[r²SCAN] Nb5Ge1.5Ga1.5 (I4/mcm), random substitutional alloy: enthalpy of formation = -0.48 eV per atom
[r2SCAN+rVV10] Y6CN2 (C2/m): magnetization M = 0.00 μ_B/atom
[r2SCAN with HSE06 band edges] MoMg3N4 (Pmn21), Fe incorporated on the Mg sublattice, site 4b at 0.25 0.33 0.5: no. of unpaired e⁻ (charge +2) = 4, no. of unpaired e⁻ (charge +1) = 5, no. of unpaired e⁻ (charge 0) = 4, no. of unpaired e⁻ (charge -1) = 3
[r2SCAN+rVV10] GaTe (P-6m2): layer exfoliation energy = 14.8 meV/Å², energy of exfoliation = 53 meV atom⁻¹, single-layer ionisation potential = 5.53 eV